MgPb₃SeTe₃ (R3m, no. 160) by r²SCAN => hole effective mass (harmonic mean over directions) 0.534 m_0
LiAlSe2 (P-4m2) by PBEsol (remark: doubtful) => hole effective mass (harmonic mean over directions) 0.958 m_0
HfNF (R3̄m, no. 166) by PBEsol => hole effective mass (harmonic mean over directions) 1.352 m_0, shear modulus (VRH average) 66.44 GPa, VRH Young's modulus 178.6 GPa, C11 326.2 GPa, C12 165.7 GPa
RbLiCd₃O₄ (Cm, no. 8) by LDA => hole effective mass (harmonic mean over directions) 0.685 m_0
SrVO2 (C2/m) by HSE06 (remark: doubtful) => hole effective mass (harmonic mean over directions) 3.154 m_0
CaLaSbTe (R3m, no. 160) by MVS => hole effective mass (harmonic mean over directions) 0.587 m_0
Cu₃AlGa₂S₆ (C2/m, no. 12) by r²SCAN (remark: doubtful) => hole effective mass (harmonic mean over directions) 0.670 m_0
ZrOsIrAl (F4̄3m, no. 216) by MGGAC => hole effective mass (harmonic mean over directions) 0.195 m_0
ordered Cd₀.₅Hg₀.₅C₂N₂Se₀.₅S₁.₅ (P1, no. 1) by r²SCAN (remark: doubtful) => hole effective mass (harmonic mean over directions) 5.029 m_0
GaAl₄N₂P₃ (I4̄m2, no. 119) by HSE06 (remark: doubtful) => hole effective mass (harmonic mean over directions) 0.365 m_0
NaBaLaCl₆ (P3, no. 143) by r²SCAN (remark: doubtful) => hole effective mass (harmonic mean over directions) 1.121 m_0
SnGe3Si6 (R3m) by mTASK => hole effective mass (harmonic mean over directions) 0.197 m_0